{"compound": "amorphous In-Ga-Zn-O (In:Ga:Zn = 5:1:3)", "system": "O atom (neighbours Ga at 1.81 Å (which has 4 O), Zn at 1.92 Å (4 O), In at 2.11 Å (5 O); 2.8 Å from the defect) at an O vacancy (charge 0; the missing O was bonded to 2 In, 1 Ga and 1 Zn; nearest metals Ga at 1.8 Å, In at 2.1 Å, In at 2.1 Å, Zn at 2.5 Å and Ga at 3.5 Å), 1 eV broadening, energies calibrated against the measured ZnO peak", "method": "r2SCAN with half a core hole", "remark": "such values missed their lab check; a learned potential made the glass", "O K-edge onset energy (σ = 0.25 Mb) [eV]": 531.59, "O K-edge absorption centroid position in the 528–548 eV window [eV]": 538.94, "E_peak (O K-edge XAS, peak 1 of 3) [eV]": 532.7, "O K-edge absorption peak energy (2nd of 3 peaks) [eV]": 537.4, "O K-edge XANES peak position (peak 3 of 3) [eV]": 542.8}
{"compound": "an isolated pair of neutral N and Hg atoms", "system": "lowest electronic state found, head-on collision, by centre-of-mass energy", "method": "scalar-relativistic LDA", "remark": "not checked against measurements", "turning-point distance for a collision energy of 1000 eV [Å]": 0.4788, "turning-point distance for a collision energy of 3000 eV [Å]": 0.3205}
{"compound": "2H-molybdenum(IV) telluride", "space_group": "P63/mmc", "system": "Ru replacing Mo (RuMo), best-case growth conditions for incorporation, μ_Ru = -1.24 eV and μ_Mo = -0.92 eV with the elemental standard states as zero", "method": "r2SCAN+rVV10 with HSE06 band edges", "remark": "not checked against measurements", "E_f(q = +2, EF = E_VBM) [eV]": 0.60, "E_f(q = +1, EF = E_VBM) [eV]": 0.85, "E_f(q = 0, EF = E_VBM) [eV]": 1.47, "formation energy with the Fermi level at midgap [eV]": 1.45}
{"compound": "Cu2TlSe2", "space_group": "I4/mmm", "system": "cell and coordinates from the r²SCAN meta-GGA", "method": "LAK + Boltzmann transport with a constant relaxation time", "remark": "the same calculation in r2SCAN missed its lab check on Hall coefficients for a constant mean free path; so anisotropic that a polycrystal's value can lie far from the mean", "low-field Hall coefficient R0 for H ∥ a at T = 295 K [×10⁻¹⁰ m³/C]": 0.184, "RH (ordinary, B → 0, B ∥ c, T = 295 K, negative if electron-like) [×10⁻¹⁰ m³/C]": 1.99, "ordinary ⟨RH⟩ (295 K, B → 0, orientation average) [×10⁻¹⁰ m³/C]": 0.787}
{"compound": "c-diindium trioxide", "system": "Sr replacing In (SrIn), In(S6) site, q = -1, without phonon-carrier scattering, n_def = 1e20 cm⁻³", "method": "HSE06 (partly with r2SCAN force constants) + T-matrix and Boltzmann transport", "remark": "the same calculation in r2SCAN missed its lab check on dopants that give free carriers", "κ_lat at room temperature with the defects modeled as pure mass disorder [W/(m K)]": 12.7}
{"compound": "single Ir atom on freestanding graphene containing a V6 pore (one missing hexagon)", "method": "rev-vdW-DF2 on r2SCAN+rVV10 geometries", "remark": "the same calculation in r2SCAN+rVV10 missed its lab check", "adsorption energy at the most stable site, relative to the isolated atom (positive = bound) [eV]": 9.18, "most favourable site energy, adatom on the perfect sheet taken as zero [eV]": -7.67}
{"compound": "Rh(C2H4)2Cp adsorbed on Rh(211)", "method": "detailed balance with unit sticking on rev-vdW-DF2", "remark": "this method missed its lab check on binding energies; some starts fell apart, so it may be short-lived", "log10 of the desorption rate constant in s⁻¹ at 200 °C": -12.9, "log10 of the desorption rate constant in s⁻¹ at 300 °C": -7.4, "log10 of the desorption rate constant in s⁻¹ at 400 °C": -3.5}
{"compound": "wurtzite GaN with 4.17% Lu on the cation sublattice", "system": "σ = 0, monodomain, single SQS configuration, Ga46Lu2N48", "method": "r2SCAN meta-GGA", "remark": "not checked against measurements", "33 component of the piezoelectric stress tensor e [C/m²]": 0.81, "31 component of the piezoelectric stress tensor e [C/m²]": -0.42, "15 component of the piezoelectric stress tensor e [C/m²]": -0.28, "e31,f piezoelectric coefficient of a substrate-clamped film [C/m²]": -0.64}
{"compound": "ruthenium monoaluminide", "space_group": "Pm-3m", "system": "substitutional Mg on the Ru sublattice at an anti-phase boundary on (110), 1/2[1-11] shift, after a sideways translation away from the ideal geometry", "method": "PBEsol on r2SCAN geometries", "remark": "not checked against measurements", "segregation energy at the site closest to the fault plane (negative = bound) [eV]": 0.176, "minimum segregation energy among sites near the fault, negative if attractive [eV]": -0.009}
{"compound": "(2,4-dimethylpentadienyl)(ethylcyclopentadienyl)ruthenium adsorbed on amorphous SiO2 with 4.1 OH per nm²", "system": "coverage 0.69 per nm², intact", "method": "rev-vdW-DF2//r2SCAN+rVV10", "remark": "the same calculation in r2SCAN+rVV10 missed its lab check; one small patch, and a learned potential made the glass; the surface is metastable, as it has a lower form", "adsorption energy, negative when adsorption is favourable [eV]": -1.12}
{"compound": "the aqueous cleavage of the B-O bond of [B(OH)F2-OSiH3]⁻ (a cluster model of borosilicate glass) by water", "system": "3 further explicit waters, in pure water, dissociative path", "method": "ωB97M-V/SMD//B3LYP-D4", "remark": "this method missed its lab check", "relative Gibbs energy of the pre-reactive complex (25 °C, separated reactants as zero) [kJ/mol]": 14.7, "G_INT − ΣG(isolated reactants) at 25 °C for the bond-broken intermediate with the vacated site unoccupied [kJ/mol]": 90.1, "Gibbs free energy of the product complex relative to the separated reactants at 25 °C [kJ/mol]": 25.4}
{"compound": "CH2 adsorbed on the (10-12) facet of TaSi2 with Si as the terminating layer", "method": "optB88-vdW//rev-vdW-DF2", "remark": "the same calculation in rev-vdW-DF2 missed its lab check; the surface itself rearranges", "E_form using CH4 gas and H2 gas as references [eV]": 0.51}
{"compound": "thermal ALD of TaN on N-terminated ε-TaN(10-11) from TaCl5, then (CH3)3CNH2", "system": "doses: 10 Pa for 2 s then 100 Pa for 10 s, with 5 s purges", "method": "a mean-field microkinetic model on RPBE//rev-vdW-DF2 (worse than guessing on published processes)", "remark": "this model missed its lab check; the model lacks some of a nitride's states, so a lack of growth may be false; no growth of TaN; that may be false, as this functional puts deposition too far uphill; not yet steady", "net per-cycle N growth at 300 °C [atoms/nm²]": 0.00, "net per-cycle Ta growth at 300 °C [atoms/nm²]": -0.026}
{"compound": "GaEt3 adsorbed on bare Co(0001)", "system": "molecular adsorbate, areal density 1.19 nm⁻²", "method": "vdW-DF2", "remark": "the same calculation in r2SCAN+rVV10 missed its lab check; at best metastable, as a reacted form is lower in r2SCAN+rVV10", "adsorption energy, negative when adsorption is favourable [eV]": -0.73}
{"compound": "amorphous phase of GeS2", "system": "reaction Ge-S + H2O → Ge-OH + H-S of one molecule with one Ge-S bond, for one representative 2.22 Å Ge–S bond, attacked Ge coordinated by 4 S, leaving S by 2 Ge, Ge–S–Ge angle 100°", "method": "PBE0-D3(BJ) on r2SCAN+rVV10 geometries", "remark": "a learned potential made the glass; a higher saddle may lie on the way", "calculated Eg(Γ) at the transition state [eV]": 3.00}
{"compound": "hydroxylated bixbyite-type Y2O3(111) (3.1 bridging OH nm⁻²)", "system": "band of the bend of OH bonded to three Y (the lower in wavenumber of 2 such; 6 modes per cell), supercell cross-section 1.9 nm²", "method": "DFT (PBEsol)", "remark": "not checked against measurements", "surface-normal component of the infrared intensity per cell [km/mol]": 15}
{"compound": "amorphous In-Ga-Zn oxide (In:Ga:Zn = 1:1:2)", "system": "Ga atom (with a share of the trapped electrons; neighbours O at 1.88, 1.90 and 1.91 Å; nearest metal Zn at 2.68 Å; 1.43 Å from the defect) at an O vacancy (charge 0; the missing O was bonded to 1 Ga and 3 Zn; nearest metals Ga at 1.4 Å, Zn at 1.7 Å, Zn at 2.0 Å, Zn at 2.2 Å and In at 2.9 Å)", "method": "LAK ΔSCF on r2SCAN geometries", "remark": "not checked against measurements; a learned potential made the glass", "Ga 2p core-level shift (CLS) from the mean Ga binding energy in the pristine film [eV]": -0.55}
{"compound": "RhF(OH)⁺ formation from gas-phase RhF2(OH) (e⁻ + RhF2(OH) → RhF(OH)⁺ + F + 2e⁻)", "method": "B2GP-PLYP-D3(BJ)//ωB97X-D3(BJ)", "remark": "not checked against measurements", "thermochemical threshold at 0 K [eV]": 12.85}
{"compound": "gas-phase reaction Fe(Me-amd)2 + H2O → Fe(OH)(Me-amd) + HMe-amd", "system": "Me-amd: N,N'-dimethylacetamidinato", "method": "ωB97M-V//PBE0-D3(BJ)", "remark": "not checked against measurements; a ground state's spin is unsure", "heat of reaction at 298 K (ΔH, negative if exothermic) [kJ/mol]": 31.7, "Gibbs free energy change of the reaction at 298 K and 1 bar [kJ/mol]": 21, "Gibbs free energy change of the reaction at 500 K and 1 bar [kJ/mol]": 13, "Gibbs free energy change of the reaction at 700 K and 1 bar [kJ/mol]": 3}
{"compound": "a-Ga-Zn-O (cation ratio Ga:Zn = 5:1)", "system": "Ga atom (bonded to 4 O; to 5 O without the defect; 2.03 Å from the defect) at an O vacancy holding one H (charge +1; as H on metal; the missing O was bonded to 3 Ga; nearest metals Ga at 1.8 Å, Ga at 2.0 Å, Ga at 2.0 Å, Zn at 3.2 Å and Ga at 3.4 Å)", "method": "LAK on r2SCAN geometries", "remark": "such values missed their lab check; a learned potential made the glass; includes a lasting rearrangement of the glass", "⁷¹Ga quadrupolar coupling constant C_Q [MHz]": 19.1}
{"compound": "monoclinic HfO2", "space_group": "P21/c", "system": "S on O's site, on the O site with 3 Hf neighbours at a mean 2.08 Å, net spin 0 μB at charge +2 and 1 μB at charge +1", "method": "DD-r2SCAN", "remark": "it has rearranged away from the named sites; a lower electronic state was found; one charge is never the lowest (negative U); the host also self-traps holes; such values missed their lab check", "photon energy of vertical emission on hole capture at charge +1, if radiative [eV]": 0.41, "E_opt (vertical), hole photoionization to the valence band from charge +2 [eV]": 5.24}
{"compound": "amorphous Si3N4 with 4.3 NH2 and 4.3 NH per nm²", "system": "reaction C6H5S* + H2 → PhSH + H* at a full inhibitor layer of benzenethiol (bound by PhSH + NH2* → C6H5S* + NH3; 3.4 per nm²), 1.16 nm² cell", "method": "r2SCAN+rVV10", "remark": "its edge-sharing tetrahedra may be unusually reactive; one patch of a glass that a learned potential made; the slab has a lower form", "length of the new H-Si bond in the product [Å]": 1.48}
{"compound": "otherwise hydrogen-covered silicon (001)-(2×1) surface", "system": "reaction NH3(g) → NH2* + H* (dissociative adsorption) at the two atoms of one dimer (bare Ge and bare Ge), periodic surface cell, 2.36 nm²", "method": "rev-vdW-DF2//r2SCAN+rVV10", "remark": "r2SCAN+rVV10 missed its lab check on barriers", "activation energy from the adsorbed state [eV]": 1.22, "relative energy of the transition state (zero = separated reactants) [eV]": 0.20, "reverse activation energy [eV]": 1.13}
{"compound": "polar o-ZrO2 with 3.12% of the cations replaced by Sn", "system": "zero pressure, single Zr31SnO64 SQS realization, uniform (no nucleation or domain walls) switching via Pbcm with through-plane O displacement past the cations", "method": "DFT (PBEsol)", "remark": "not checked against measurements", "barrier height for polarization switching [meV per formula unit]": 134.9, "ΔE between final and initial polarization states, E_final − E_initial, with dopants kept on their original sites [meV per formula unit]": 0.1, "c-axis spontaneous polarization, half the polarization change on switching [μC/cm2]": 67.2}
{"compound": "aqueous cleavage of the Si-N bond of SiF3-NHSiH3 (a cluster model of silicon nitride) by acetic acid", "system": "1 M etchant, 3 more waters treated explicitly, associative channel", "method": "ωB97M-V/SMD//B3LYP-D4", "remark": "this method missed its lab check; no saddle was found, so a constrained structure stands in for it; in ωB97M-V/SMD it lies below a neighboring minimum, so is no barrier from that side", "activation free energy from the separated reactants to the first transition state (Si–O bond formation) at 25 °C [kJ/mol]": 18.3}
{"compound": "unsupported 2-cation-layer (111) slab cleaved from ferroelectric o-Hf0.5Zr0.5O2 (Pca21)", "system": "clean slab, c as the polar axis, Hf layers alternating with Zr layers", "method": "HSE06 on r2SCAN+rVV10 geometries", "remark": "not checked against measurements; includes the effect of the field from its faces' net charge", "surface excess energy per unit area relative to the parent crystal, averaged over both sides [J/m2]": 1.186, "total energy relative to the bulk m-phase (P21/c) [meV per cation]": 906.2}
{"compound": "electron-attachment-induced dissociation of vapor-phase CF2=CH into C2HF⁻ and neutral F", "system": "parent molecule: 2,2-difluorovinyl radical", "method": "PBE0-D3(BJ)//ωB97X-D3(BJ)", "remark": "not checked against measurements", "thermochemical threshold at 0 K [eV]": 3.07}
{"compound": "gaseous ReS", "system": "name: rhenium monosulfide", "method": "ωB97X-D3(BJ)", "remark": "a ground state's spin is unsure", "net atomic charge of rhenium in the Hirshfeld scheme [e]": 0.31, "net atomic charge of sulfur in the Hirshfeld scheme [e]": -0.31, "Hirshfeld ρs(Re)": 4.53, "Hirshfeld ρs(S)": 0.47}
{"compound": "the gas-phase reaction TiCl3(OSiH3) → TiCl2(OSiH3) + Cl", "method": "a collision-limit estimate on r2SCAN-D4//PBE0-D3(BJ)", "remark": "not checked against measurements", "log10 k∞ (s⁻¹), upper bound, 200 °C": -27.8, "log10 k∞ (s⁻¹), upper bound, 300 °C": -19.8, "log10 k∞ (s⁻¹), upper bound, 400 °C": -14.2}
{"compound": "melt-quenched amorphous InGaZnO4 (quench rate 3 K/ps)", "system": "O atom (bonded to 1 In, 1 Ga and 1 Zn; 3.63 Å from the defect) at interstitial H (charge -1; as H on metal; nearest metals Ga at 1.7 Å, Zn at 1.8 Å, Ga at 2.5 Å, In at 2.9 Å and In at 3.2 Å)", "method": "LAK on r2SCAN geometries", "remark": "such values missed their lab check; a learned potential made the glass; usually not the lowest form at this charge", "¹⁷O QCC (C_Q) [MHz]": -4.62}
{"compound": "amorphous In-Ga-Zn-O (In:Ga:Zn = 1:3:2)", "system": "O atom (bonded to 1 In and 3 Zn; 2.67 Å from the defect) at interstitial H (charge -1; as H on metal; nearest metals Zn at 1.8 Å, In at 1.9 Å, Ga at 2.7 Å, In at 3.2 Å and Ga at 3.2 Å)", "method": "LAK on r2SCAN geometries", "remark": "such values missed their lab check; a learned potential made the glass; usually not the lowest form at this charge", "¹⁷O QCC (C_Q) [MHz]": -2.25}
{"compound": "elemental silicon", "system": "Ru interstitial (Ru_i), charge 0, spin 1, about Td symmetry, nucleus: Si with 4 Si at 2.35 to 2.39 Å and 1 Ru at 2.74 Å, 2.74 Å from the atom with the most spin, mean of 6 alike", "method": "r2SCAN on HSE06 geometries", "remark": "the isotropic part lacks core polarization", "²⁹Si a_iso [MHz]": 1.71, "²⁹Si anisotropic HFCC A_aniso (A∥ = A_iso + 2A_aniso) [MHz]": 0.73}